HSE06 run on AgBiO2 (P21/m) finished: formation energy = -0.71 eV per atom
HSE06 run on CaAl2Si2-type BaMg2As2 (P-3m1, trigonal) finished: formation energy = -1.09 eV per atom
r2SCAN run on trigonal Mg13TlPb5 (P3m1, trigonal) finished: formation energy = -0.09 eV per atom
r2SCAN+U run on triclinic Fe2Si2O5(OH)4 (P1, triclinic) finished: formation energy = -1.96 eV per atom